Boltzmann equation in r2SCAN, with Cr's mass set to 27 predicts that spinel cobalt chromite (Fd-3m) (temperature: 300, mass of: Cr, mass: 27.0) has a mean phonon Γ/ω at 300 K (r2SCAN BTE, atomic mass of one species altered) of 0.50 %, a share of κ_lat due to interband phonon tunnelling at 300 K (r2SCAN, Boltzmann equation, mass substitution on one element) of 2.00 %, a r2SCAN BTE 4ph share of heat-carrying phonon scattering at T = 300 K with mass substitution on one element of 4.0 % and a phonon mean free path at 50% cumulative lattice thermal conductivity at 300 K (BTE, r2SCAN, one element's mass changed) of 151.9 nm.
Boltzmann equation in r2SCAN+rVV10, with S's mass set to 127.6 predicts that Ba2MnS3 (Pnma) (temperature: 300, mass of: S, mass: 127.6) has a mean phonon Γ/ω at 300 K (r2SCAN BTE, atomic mass of one species altered) of 1.07 %, a share of κ_lat due to interband phonon tunnelling at 300 K (r2SCAN, Boltzmann equation, mass substitution on one element) of 6.77 %, a r2SCAN BTE 4ph share of heat-carrying phonon scattering at T = 300 K with mass substitution on one element of 7.7 % and a phonon mean free path at 50% cumulative lattice thermal conductivity at 300 K (BTE, r2SCAN, one element's mass changed) of 19.4 nm.
Boltzmann equation in r2SCAN+rVV10, with Pb's mass set to 118.7 gives As4 Cd1 Pb2 Zn1 (I-4) (temperature: 300, mass of: Pb, mass: 118.7) a mean phonon Γ/ω at 300 K (r2SCAN BTE, atomic mass of one species altered) of 1.31 %, a share of κ_lat due to interband phonon tunnelling at 300 K (r2SCAN, Boltzmann equation, mass substitution on one element) of 1.10 %, a r2SCAN BTE 4ph share of heat-carrying phonon scattering at T = 300 K with mass substitution on one element of 20.4 % and a phonon mean free path at 50% cumulative lattice thermal conductivity at 300 K (BTE, r2SCAN, one element's mass changed) of 198.6 nm.
Boltzmann equation in r2SCAN, with Ba's mass set to 226 gives Ba3Ga3N5 (C2/c) (temperature: 300, mass of: Ba, mass: 226.0) a mean phonon Γ/ω at 300 K (r2SCAN BTE, atomic mass of one species altered) of 2.20 %, a share of κ_lat due to interband phonon tunnelling at 300 K (r2SCAN, Boltzmann equation, mass substitution on one element) of 23.61 %, a r2SCAN BTE 4ph share of heat-carrying phonon scattering at T = 300 K with mass substitution on one element of 8.4 % and a phonon mean free path at 50% cumulative lattice thermal conductivity at 300 K (BTE, r2SCAN, one element's mass changed) of 7.0 nm.
Boltzmann equation in r2SCAN, with Hg's mass set to 112.4 gives Hg3CdTe4 (P-43m) (temperature: 300, mass of: Hg, mass: 112.4) a mean phonon Γ/ω at 300 K (r2SCAN BTE, atomic mass of one species altered) of 7.73 %, a share of κ_lat due to interband phonon tunnelling at 300 K (r2SCAN, Boltzmann equation, mass substitution on one element) of 10.13 %, a r2SCAN BTE 4ph share of heat-carrying phonon scattering at T = 300 K with mass substitution on one element of 40.6 % and a phonon mean free path at 50% cumulative lattice thermal conductivity at 300 K (BTE, r2SCAN, one element's mass changed) of 28.1 nm.
Boltzmann equation in r2SCAN, with Y's mass set to 175 gives Y2Mn2O7 (Fd-3m) (temperature: 300, mass of: Y, mass: 175.0) a mean phonon Γ/ω at 300 K (r2SCAN BTE, atomic mass of one species altered) of 2.33 %, a share of κ_lat due to interband phonon tunnelling at 300 K (r2SCAN, Boltzmann equation, mass substitution on one element) of 9.73 %, a r2SCAN BTE 4ph share of heat-carrying phonon scattering at T = 300 K with mass substitution on one element of 9.5 % and a phonon mean free path at 50% cumulative lattice thermal conductivity at 300 K (BTE, r2SCAN, one element's mass changed) of 88.5 nm.
Boltzmann equation in r2SCAN, with Ba's mass set to 87.6 gives barium hexagallate (P63mc) (temperature: 300, mass of: Ba, mass: 87.6) a mean phonon Γ/ω at 300 K (r2SCAN BTE, atomic mass of one species altered) of 2.25 %, a share of κ_lat due to interband phonon tunnelling at 300 K (r2SCAN, Boltzmann equation, mass substitution on one element) of 17.14 %, a r2SCAN BTE 4ph share of heat-carrying phonon scattering at T = 300 K with mass substitution on one element of 5.1 % and a phonon mean free path at 50% cumulative lattice thermal conductivity at 300 K (BTE, r2SCAN, one element's mass changed) of 19.4 nm.
Boltzmann equation in r2SCAN, with Gd's mass set to 78 gives As1 Gd4 Se3 (I4/mmm) (temperature: 300, mass of: Gd, mass: 78.0) a mean phonon Γ/ω at 300 K (r2SCAN BTE, atomic mass of one species altered) of 0.49 %, a share of κ_lat due to interband phonon tunnelling at 300 K (r2SCAN, Boltzmann equation, mass substitution on one element) of 0.99 %, a r2SCAN BTE 4ph share of heat-carrying phonon scattering at T = 300 K with mass substitution on one element of 17.0 % and a phonon mean free path at 50% cumulative lattice thermal conductivity at 300 K (BTE, r2SCAN, one element's mass changed) of 51.0 nm.
Boltzmann equation in r2SCAN, with Cr's mass set to 115 predicts that Cr1 In3 O6 (R-3) (temperature: 300, grain: 20, mass of: Cr, mass: 115.0) has a mean phonon Γ/ω at 300 K (r2SCAN BTE, atomic mass of one species altered) of 1.45 %, a share of κ_lat due to interband phonon tunnelling at 300 K (r2SCAN, Boltzmann equation, mass substitution on one element) of 3.31 %, a r2SCAN BTE 4ph share of heat-carrying phonon scattering at T = 300 K with mass substitution on one element of 3.4 % and a phonon mean free path at 50% cumulative lattice thermal conductivity at 300 K (BTE, r2SCAN, one element's mass changed) of 136.5 nm.
Boltzmann equation in r2SCAN+rVV10, with Hg's mass set to 112.4 predicts that Hg2 P1 Sb3 Sn2 (C2) (temperature: 300, mass of: Hg, mass: 112.4) has a mean phonon Γ/ω at 300 K (r2SCAN BTE, atomic mass of one species altered) of 3.80 %, a share of κ_lat due to interband phonon tunnelling at 300 K (r2SCAN, Boltzmann equation, mass substitution on one element) of 8.32 %, a r2SCAN BTE 4ph share of heat-carrying phonon scattering at T = 300 K with mass substitution on one element of 29.9 % and a phonon mean free path at 50% cumulative lattice thermal conductivity at 300 K (BTE, r2SCAN, one element's mass changed) of 9.7 nm.
Boltzmann equation in r2SCAN, with Au's mass set to 127.6 gives Au1 Te4 Y5 (I4/m) (temperature: 300, mass of: Au, mass: 127.6) a mean phonon Γ/ω at 300 K (r2SCAN BTE, atomic mass of one species altered) of 0.93 %, a share of κ_lat due to interband phonon tunnelling at 300 K (r2SCAN, Boltzmann equation, mass substitution on one element) of 2.57 %, a r2SCAN BTE 4ph share of heat-carrying phonon scattering at T = 300 K with mass substitution on one element of 11.9 % and a phonon mean free path at 50% cumulative lattice thermal conductivity at 300 K (BTE, r2SCAN, one element's mass changed) of 26.6 nm.
Boltzmann equation in r2SCAN, with Ge's mass set to 300 gives Ag1 Cu1 Ge1 Hg1 Te4 (I-4) (temperature: 300, mass of: Ge, mass: 300.0) a mean phonon Γ/ω at 300 K (r2SCAN BTE, atomic mass of one species altered) of 4.10 %, a share of κ_lat due to interband phonon tunnelling at 300 K (r2SCAN, Boltzmann equation, mass substitution on one element) of 5.00 %, a r2SCAN BTE 4ph share of heat-carrying phonon scattering at T = 300 K with mass substitution on one element of 21.0 % and a phonon mean free path at 50% cumulative lattice thermal conductivity at 300 K (BTE, r2SCAN, one element's mass changed) of 92.6 nm.
Boltzmann equation in r2SCAN+rVV10, with Ag's mass set to 197 predicts that Ag2 Ba1 Ge1 S4 (I222) (temperature: 300, mass of: Ag, mass: 197.0) has a mean phonon Γ/ω at 300 K (r2SCAN BTE, atomic mass of one species altered) of 10.47 %.
Boltzmann equation in r2SCAN+rVV10, with Cs's mass set to 300 gives Cs2 Mn1 Te2 (Ibam) (temperature: 300, mass of: Cs, mass: 300.0) a mean phonon Γ/ω at 300 K (r2SCAN BTE, atomic mass of one species altered) of 4.59 %, a share of κ_lat due to interband phonon tunnelling at 300 K (r2SCAN, Boltzmann equation, mass substitution on one element) of 8.90 %, a r2SCAN BTE 4ph share of heat-carrying phonon scattering at T = 300 K with mass substitution on one element of 10.5 % and a phonon mean free path at 50% cumulative lattice thermal conductivity at 300 K (BTE, r2SCAN, one element's mass changed) of 21.5 nm.
Boltzmann equation in r2SCAN, with La's mass set to 45 predicts that Ga2 La2 O1 Sc2 (I4/mmm) (temperature: 300, mass of: La, mass: 45.0) has a mean phonon Γ/ω at 300 K (r2SCAN BTE, atomic mass of one species altered) of 0.80 %, a share of κ_lat due to interband phonon tunnelling at 300 K (r2SCAN, Boltzmann equation, mass substitution on one element) of 1.24 %, a r2SCAN BTE 4ph share of heat-carrying phonon scattering at T = 300 K with mass substitution on one element of 8.9 % and a phonon mean free path at 50% cumulative lattice thermal conductivity at 300 K (BTE, r2SCAN, one element's mass changed) of 41.4 nm.
Boltzmann equation in r2SCAN, with La's mass set to 45 gives Ir1 La6 O12 (R-3) (temperature: 300, mass of: La, mass: 45.0) a mean phonon Γ/ω at 300 K (r2SCAN BTE, atomic mass of one species altered) of 2.09 %, a share of κ_lat due to interband phonon tunnelling at 300 K (r2SCAN, Boltzmann equation, mass substitution on one element) of 12.86 %, a r2SCAN BTE 4ph share of heat-carrying phonon scattering at T = 300 K with mass substitution on one element of 4.6 % and a phonon mean free path at 50% cumulative lattice thermal conductivity at 300 K (BTE, r2SCAN, one element's mass changed) of 33.0 nm.
Boltzmann equation in r2SCAN, with Te's mass set to 32 predicts that Si1 Te1 Y2 (R-3m) (temperature: 300, mass of: Te, mass: 32.0) has a mean phonon Γ/ω at 300 K (r2SCAN BTE, atomic mass of one species altered) of 0.57 %, a share of κ_lat due to interband phonon tunnelling at 300 K (r2SCAN, Boltzmann equation, mass substitution on one element) of 0.44 %, a r2SCAN BTE 4ph share of heat-carrying phonon scattering at T = 300 K with mass substitution on one element of 8.7 % and a phonon mean free path at 50% cumulative lattice thermal conductivity at 300 K (BTE, r2SCAN, one element's mass changed) of 52.6 nm.
Boltzmann equation in r2SCAN+rVV10, with Ga's mass set to 209 predicts that Bi4 Cd1 Ga4 S1 (R3m) (temperature: 300, mass of: Ga, mass: 209.0) has a mean phonon Γ/ω at 300 K (r2SCAN BTE, atomic mass of one species altered) of 1.61 %, a share of κ_lat due to interband phonon tunnelling at 300 K (r2SCAN, Boltzmann equation, mass substitution on one element) of 1.31 %, a r2SCAN BTE 4ph share of heat-carrying phonon scattering at T = 300 K with mass substitution on one element of 24.4 % and a phonon mean free path at 50% cumulative lattice thermal conductivity at 300 K (BTE, r2SCAN, one element's mass changed) of 138.1 nm.
Boltzmann equation in r2SCAN, with Gd's mass set to 55.9 predicts that Gd2 O5 Zr1 (Cmcm) (temperature: 300, mass of: Gd, mass: 55.9) has a mean phonon Γ/ω at 300 K (r2SCAN BTE, atomic mass of one species altered) of 1.89 %, a share of κ_lat due to interband phonon tunnelling at 300 K (r2SCAN, Boltzmann equation, mass substitution on one element) of 5.21 %, a r2SCAN BTE 4ph share of heat-carrying phonon scattering at T = 300 K with mass substitution on one element of 6.8 % and a phonon mean free path at 50% cumulative lattice thermal conductivity at 300 K (BTE, r2SCAN, one element's mass changed) of 44.8 nm.
Boltzmann equation in r2SCAN, with Ca's mass set to 24.3 predicts that calcium tetraboride (Pnma) (temperature: 300, mass of: Ca, mass: 24.3) has a mean phonon Γ/ω at 300 K (r2SCAN BTE, atomic mass of one species altered) of 0.50 %, a share of κ_lat due to interband phonon tunnelling at 300 K (r2SCAN, Boltzmann equation, mass substitution on one element) of 1.00 %, a r2SCAN BTE 4ph share of heat-carrying phonon scattering at T = 300 K with mass substitution on one element of 2.0 % and a phonon mean free path at 50% cumulative lattice thermal conductivity at 300 K (BTE, r2SCAN, one element's mass changed) of 85.8 nm.
Boltzmann equation in r2SCAN, with Y's mass set to 45 predicts that Y2Sc2Ga2O (I4/mmm) (temperature: 300, mass of: Y, mass: 45.0) has a mean phonon Γ/ω at 300 K (r2SCAN BTE, atomic mass of one species altered) of 0.71 %, a share of κ_lat due to interband phonon tunnelling at 300 K (r2SCAN, Boltzmann equation, mass substitution on one element) of 1.38 %, a r2SCAN BTE 4ph share of heat-carrying phonon scattering at T = 300 K with mass substitution on one element of 12.6 % and a phonon mean free path at 50% cumulative lattice thermal conductivity at 300 K (BTE, r2SCAN, one element's mass changed) of 30.9 nm.
Boltzmann equation in r2SCAN, with S's mass set to 96 predicts that Al1 Er2 S1 (Cmcm) (temperature: 300, mass of: S, mass: 96.0) has a mean phonon Γ/ω at 300 K (r2SCAN BTE, atomic mass of one species altered) of 1.48 %, a share of κ_lat due to interband phonon tunnelling at 300 K (r2SCAN, Boltzmann equation, mass substitution on one element) of 1.66 %, a r2SCAN BTE 4ph share of heat-carrying phonon scattering at T = 300 K with mass substitution on one element of 6.2 % and a phonon mean free path at 50% cumulative lattice thermal conductivity at 300 K (BTE, r2SCAN, one element's mass changed) of 53.2 nm.
Boltzmann equation in r2SCAN, with S's mass set to 16 gives Ge1 S1 Sc2 (I41/amd) (temperature: 300, mass of: S, mass: 16.0) a mean phonon Γ/ω at 300 K (r2SCAN BTE, atomic mass of one species altered) of 0.86 %, a share of κ_lat due to interband phonon tunnelling at 300 K (r2SCAN, Boltzmann equation, mass substitution on one element) of 1.61 %, a r2SCAN BTE 4ph share of heat-carrying phonon scattering at T = 300 K with mass substitution on one element of 6.0 % and a phonon mean free path at 50% cumulative lattice thermal conductivity at 300 K (BTE, r2SCAN, one element's mass changed) of 57.4 nm.
Boltzmann equation in r2SCAN, with Li's mass set to 23 predicts that Li1 S2 Sm1 (R-3m) (temperature: 300, mass of: Li, mass: 23.0) has a mean phonon Γ/ω at 300 K (r2SCAN BTE, atomic mass of one species altered) of 19.1 %.
Boltzmann equation in r2SCAN, with Sr's mass set to 137.3 predicts that strontium dialuminate (Pnma) (temperature: 300, mass of: Sr, mass: 137.3) has a mean phonon Γ/ω at 300 K (r2SCAN BTE, atomic mass of one species altered) of 2.78 %, a share of κ_lat due to interband phonon tunnelling at 300 K (r2SCAN, Boltzmann equation, mass substitution on one element) of 30.35 %, a r2SCAN BTE 4ph share of heat-carrying phonon scattering at T = 300 K with mass substitution on one element of 8.7 % and a phonon mean free path at 50% cumulative lattice thermal conductivity at 300 K (BTE, r2SCAN, one element's mass changed) of 2.6 nm.
Boltzmann equation in r2SCAN+rVV10, with Hg's mass set to 112.4 gives HgSnAs2 (I-42d) (temperature: 300, mass of: Hg, mass: 112.4) a mean phonon Γ/ω at 300 K (r2SCAN BTE, atomic mass of one species altered) of 2.93 %, a share of κ_lat due to interband phonon tunnelling at 300 K (r2SCAN, Boltzmann equation, mass substitution on one element) of 7.38 %, a r2SCAN BTE 4ph share of heat-carrying phonon scattering at T = 300 K with mass substitution on one element of 38.5 % and a phonon mean free path at 50% cumulative lattice thermal conductivity at 300 K (BTE, r2SCAN, one element's mass changed) of 12.3 nm.
Boltzmann equation in r2SCAN, with W's mass set to 96 predicts that N2 W1 Y1 (Pnma) (temperature: 300, mass of: W, mass: 96.0) has a mean phonon Γ/ω at 300 K (r2SCAN BTE, atomic mass of one species altered) of 0.49 %, a share of κ_lat due to interband phonon tunnelling at 300 K (r2SCAN, Boltzmann equation, mass substitution on one element) of 0.66 %, a r2SCAN BTE 4ph share of heat-carrying phonon scattering at T = 300 K with mass substitution on one element of 2.3 % and a phonon mean free path at 50% cumulative lattice thermal conductivity at 300 K (BTE, r2SCAN, one element's mass changed) of 64.9 nm.
Boltzmann equation in r2SCAN, with Cu's mass set to 157.7 gives Cu1 Hg1 In1 Te3 (C2221) (temperature: 300, mass of: Cu, mass: 157.7) a mean phonon Γ/ω at 300 K (r2SCAN BTE, atomic mass of one species altered) of 3.34 %, a share of κ_lat due to interband phonon tunnelling at 300 K (r2SCAN, Boltzmann equation, mass substitution on one element) of 5.15 %, a r2SCAN BTE 4ph share of heat-carrying phonon scattering at T = 300 K with mass substitution on one element of 31.8 % and a phonon mean free path at 50% cumulative lattice thermal conductivity at 300 K (BTE, r2SCAN, one element's mass changed) of 95.5 nm.
Boltzmann equation in r2SCAN+rVV10, with Ge's mass set to 12 predicts that Ge2Te3 (P-31m) (temperature: 300, mass of: Ge, mass: 12.0) has a mean phonon Γ/ω at 300 K (r2SCAN BTE, atomic mass of one species altered) of 3.42 %, a share of κ_lat due to interband phonon tunnelling at 300 K (r2SCAN, Boltzmann equation, mass substitution on one element) of 5.34 %, a r2SCAN BTE 4ph share of heat-carrying phonon scattering at T = 300 K with mass substitution on one element of 7.1 % and a phonon mean free path at 50% cumulative lattice thermal conductivity at 300 K (BTE, r2SCAN, one element's mass changed) of 37.4 nm.
Boltzmann equation in r2SCAN, with Lu's mass set to 27 predicts that LuAl3C3 (Pbca) (temperature: 300, mass of: Lu, mass: 27.0) has a mean phonon Γ/ω at 300 K (r2SCAN BTE, atomic mass of one species altered) of 3.09 %, a share of κ_lat due to interband phonon tunnelling at 300 K (r2SCAN, Boltzmann equation, mass substitution on one element) of 16.66 %, a r2SCAN BTE 4ph share of heat-carrying phonon scattering at T = 300 K with mass substitution on one element of 15.4 % and a phonon mean free path at 50% cumulative lattice thermal conductivity at 300 K (BTE, r2SCAN, one element's mass changed) of 28.8 nm.
Boltzmann equation in r2SCAN, with In's mass set to 60 gives Sc2InO (P63/mmc) (temperature: 300, grain: 20, mass of: In, mass: 60.0) a mean phonon Γ/ω at 300 K (r2SCAN BTE, atomic mass of one species altered) of 0.72 %, a share of κ_lat due to interband phonon tunnelling at 300 K (r2SCAN, Boltzmann equation, mass substitution on one element) of 0.80 %, a r2SCAN BTE 4ph share of heat-carrying phonon scattering at T = 300 K with mass substitution on one element of 9.0 % and a phonon mean free path at 50% cumulative lattice thermal conductivity at 300 K (BTE, r2SCAN, one element's mass changed) of 24.6 nm.
Boltzmann equation in r2SCAN+rVV10, with Si's mass set to 72.6 gives Er2SiBr2 (P-3m1) (temperature: 300, mass of: Si, mass: 72.6) a mean phonon Γ/ω at 300 K (r2SCAN BTE, atomic mass of one species altered) of 0.78 %, a share of κ_lat due to interband phonon tunnelling at 300 K (r2SCAN, Boltzmann equation, mass substitution on one element) of 0.73 %, a r2SCAN BTE 4ph share of heat-carrying phonon scattering at T = 300 K with mass substitution on one element of 8.0 % and a phonon mean free path at 50% cumulative lattice thermal conductivity at 300 K (BTE, r2SCAN, one element's mass changed) of 36.4 nm.